Task: estimate the r2SCAN molecular dynamics result for the recoil ejection of H from the surface of fluorinated monoclinic HfO2(001), with 7.6 bridging F per nm², then modified (added HF: 0.9 per nm²) (5.681 eV primary knock-on atom H, 0.04 Å deeper than the outermost atom, 1 H–O bond to the slab, directed along the normal toward vacuum, 1.06 nm² cell, 0 K, one simulation).
Answer: atomic-sphere magnetic moment of the H at t = 1.79 fs 0.00 μ_B, atomic-sphere magnetic moment of the H at t = 4.52 fs 0.25 μ_B, atomic-sphere magnetic moment of the H at t = 9.25 fs 0.34 μ_B and atomic-sphere magnetic moment of the H at t = 16.17 fs 0.37 μ_B

Task: estimate the r2SCAN molecular dynamics result for the recoil ejection of H from the surface of silicon (111) terminated by hydrogen on each top silicon atom, then given 5.2 more hydrogen atoms per nm² (single trajectory, topmost H bonded to 1 surface Si atom and given 4.29 eV of kinetic energy along the outward normal, 1.15 nm² supercell, T = 0 K).
Answer: atomic-sphere magnetic moment of the H at t = 1.92 fs 0.00 μ_B, atomic-sphere magnetic moment of the H at t = 4.08 fs 0.00 μ_B, atomic-sphere magnetic moment of the H at t = 6.82 fs 0.00 μ_B, atomic-sphere magnetic moment of the H at t = 11.21 fs 0.31 μ_B and atomic-sphere magnetic moment of the H at t = 20.06 fs 0.36 μ_B

Task: estimate the r2SCAN molecular dynamics result for the recoil ejection of H from the surface of AlN(10-10) with a single OH on each outermost Al and a single H on each outermost N (single trajectory, topmost H bonded to 1 surface O atom and given 6.419 eV of kinetic energy along the outward normal, 0.93 nm² supercell, T = 0 K).
Answer: atomic-sphere magnetic moment of the H at t = 1.61 fs 0.00 μ_B, atomic-sphere magnetic moment of the H at t = 3.69 fs 0.00 μ_B, atomic-sphere magnetic moment of the H at t = 7.36 fs 0.31 μ_B, atomic-sphere magnetic moment of the H at t = 15.4 fs 0.38 μ_B, atomic-sphere magnetic moment of the H at t = 23.04 fs 0.38 μ_B and atomic-sphere magnetic moment of the H at t = 32.24 fs 0.38 μ_B